formula, symmetry, case, functional, remark, substitution energy [eV]
CuBS2, I-42d, "Ta on the Cu site, sublattice concentration 1/8", LDA, doubtful: it includes the strain energy of another functional's geometry, 3.33
Li2CsH6N3, Cmcm, "Ge on the N site (5-fold site), sublattice concentration 1/12", PBEsol+D3(BJ), doubtful: it includes the strain energy of another functional's geometry, 2.74
WPt6Cu, P4/mmm, "Co substituting for Pt (next to 4 Cu and 8 Pt), 1 in 24", PET-OMat-S (machine-learned potential), -, 0.47
In3NP2, I-4m2, "S substituting for P, 1 in 10", HSE06, -, -0.39
L12 TiAl3, Pm-3m, "Na substituting for Ti, 1 in 8", r2SCAN, -, 1.95
ZnGaAsS, R3m, "Sn substituting for Ga, 1 in 13", HSE06, doubtful: it includes the strain energy of another functional's geometry, 2.32
hexagonal magnesium diboride, -, "Ge on the Mg site, sublattice concentration 1/8", r2SCAN, -, 2.36
G-phase Al12Mn, -, "vanadium on the Mn site, sublattice concentration 1/4", r2SCAN, -, -0.15
Sn2Co3Ti2, R3m, "Al on the Co site (site 2 of 3), sublattice concentration 1/12", PBEsol, -, 1.92
Ti2ZrN, Cmmm, "Nb on the Ti site, sublattice concentration 1/18", r²SCAN+D3(BJ)-ATM+SOC, doubtful: it includes the strain energy of another functional's geometry, 0.45
In2Ga3N5, I-4m2, "As substituting for N (site 2 of 3), 1 in 25", MACE-MPA-0 (machine-learned potential), -, 1.74
Zn5MgS3Se3, Cm, "Al on the Zn site (site 4 of 5), sublattice concentration 1/15", r²SCAN+D3(BJ)-ATM, doubtful, 1.39